Calculated properties

When the (01-12) surface of Ca3MoO6 (space group R-3) (ending in CaO2 over Ca, from the bulk band edges) is calculated with HSE06, the ionization potential (IP) is 5.58 eV.

We ran HSE06 on the (110) face of alpha-spodumene (LiAlSi₂O₆) (O-terminated, with AlO beneath, from the bulk band edges) and found that its ionization potential (IP) is 9.14 eV.

We ran HSE06 on Na₂TiF₆ (112̄0) (space group #150) (terminated by 2 Na, with 2 F beneath, from the bulk band edges) and found that its ionization potential (IP) is 10.03 eV.

We ran HSE06 on the (103) surface of Pr6N3S4Br (space group Pnma) (ending in Br (out of SBr) over PrS, PrBr, S, S (out of SBr) and S, from the bulk band edges) (remark: 4f levels left out) and found that its ionization potential (IP) is 5.48 eV.

When the (010) surface of MgS2O7 (space group P-1) (ending in half a plane of Mg over O, from the bulk band edges) is calculated with r2SCAN, the ionization potential (IP) is 9.11 eV.

We ran r2SCAN on half-Heusler TmNiBi (111) (Tm-terminated, with Ni beneath, from the bulk band edges) (remark: 4f levels left out) and found that its ionization potential (IP) is 3.16 eV.

We ran r2SCAN+rVV10 on antifluorite Rb₂O (331) (Rb-terminated, with O beneath, from the bulk band edges) and found that its ionization potential (IP) is 2.10 eV.

We ran HSE06 on HfNbO₄ (100) (space group #109) (O-terminated, with HfNbO₂ beneath, from the bulk band edges) and found that its ionization potential (IP) is 5.06 eV.

We ran r2SCAN+U on tetragonal Sr₂NiMoO₆ (100) (O-terminated, with O beneath, from the bulk band edges) and found that its ionization potential (IP) is 6.32 eV.

We ran HSE06 on the (10-11) surface of Ba3Sr3As2P4 (space group P-62m) (ending in half a plane of Sr over Ba, from the bulk band edges) and found that its ionization potential (IP) is 2.94 eV.

When double perovskite Ba₂CaMoO₆ (110) (terminated by 2 O, with Ba₂CaMoO₂ beneath, from the bulk band edges) is calculated with r2SCAN, the ionization potential (IP) is 5.63 eV.

We ran HSE06 on Ba₄MgSi₂N₆ (001) (space group #70) (Ba-terminated, with Ba and 2 N beneath, from the bulk band edges) (remark: The ionisation energy lies outside the usual range, so it may be wrong) and found that its ionization potential (IP) is 1.53 eV.

We ran HSE06 on the (100) surface of Mg6MnS8 (space group Fm-3m) (ending in Mg2MnS4 over S, from the bulk band edges) and found that its ionization potential (IP) is 6.24 eV.

We ran HSE06 on YI₃ (101̄7) (space group #148) (I-terminated, with I and Y beneath, from the bulk band edges) and found that its ionization potential (IP) is 6.95 eV.

When TlBi₂Cl₇ (010) (space group #2) (Cl-terminated, with Cl and Cl beneath, from the bulk band edges) is calculated with r2SCAN+rVV10, the ionization potential (IP) is 7.55 eV.

When α-Y₂Si₂O₇ (011̄) (terminated by 3 O, with O beneath, from the bulk band edges) is calculated with HSE06, the ionization potential (IP) is 8.46 eV.

When the (0001) surface of La2O2Se (space group P-3m1) (ending in O over La, from the bulk band edges) is calculated with r2SCAN, the ionization potential (IP) is 4.58 eV.

When the (001) surface of SrGa2Te4 (space group Cccm) (ending in half a plane of Sr over Te, from the bulk band edges) is calculated with HSE06, the ionization potential (IP) is 4.24 eV.

When BaGdFe₂O₅ (001) (space group #51) (terminated by half a layer of Ba₂O₂, with Fe beneath, from the bulk band edges) is calculated with r2SCAN+U, the ionization potential (IP) is 1.95 eV.

When CdSiN₂ (110) (space group #122) (N-terminated, with CdSi beneath, from the bulk band edges) is calculated with r2SCAN, the ionization potential (IP) is 5.94 eV.

We ran HSE06 on the (10-10) surface of Ba5V3O12F (space group P63/m) (ending in Ba over O, from the bulk band edges) and found that its ionization potential (IP) is 6.80 eV.

We ran r2SCAN on Sr₂Sc₂(B₂O₅)(BO₃)₂ (010) (space group #2) (O-terminated, with SrO beneath, from the bulk band edges) and found that its ionization potential (IP) is 6.47 eV.

When YMoN₃ (110) (space group #15) (terminated by half a layer of N, with Y beneath, from the bulk band edges) is calculated with HSE06, the ionization potential (IP) is 6.29 eV.

When LaAsTe (001) (space group #62) (LaTe-terminated, with As beneath, from the bulk band edges) is calculated with HSE06, the ionization potential (IP) is 4.14 eV.

We ran HSE06 on Ba₂Cu₂CoO₂S₂ (001) (space group #139) (terminated by half a layer of Cu, with S beneath, from the bulk band edges) and found that its ionization potential (IP) is 5.55 eV.

When defect chalcopyrite ZnIn₂Se₄ (001) (terminated by half a layer of In, with 2 Se beneath, from the bulk band edges) is calculated with HSE06, the ionization potential (IP) is 6.05 eV.

When ordered W₀.₅Mo₀.₅S₂ (010) (space group #38) (terminated by 2 S, with WMo beneath, from the bulk band edges) is calculated with HSE06, the ionization potential (IP) is 5.64 eV.

When the (10-11) surface of MgRh2SnO6 (space group R3) (ending in half a plane of O over Mg, O and O, from the bulk band edges) is calculated with r2SCAN, the ionization potential (IP) is 4.86 eV.

When CuInSiTe₄ (001) (space group #82) (terminated by half a layer of Te, with CuIn beneath, from the bulk band edges) is calculated with r2SCAN+rVV10, the ionization potential (IP) is 4.73 eV.

We ran r2SCAN on cubic La₂O₃ (111) (terminated by 3 O, with 3 O and 3 O beneath, from the bulk band edges) and found that its ionization potential (IP) is 5.26 eV.

We ran r2SCAN on the (010) surface of BaSnO2 (space group P21/c) (ending in BaSnO over O, from the bulk band edges) and found that its ionization potential (IP) is 3.57 eV.

We ran r2SCAN on 2H-YCuO₂ (213̄0) (space group #194) (CuO₂-terminated, with 2 Y beneath, from the bulk band edges) and found that its ionization potential (IP) is 4.45 eV.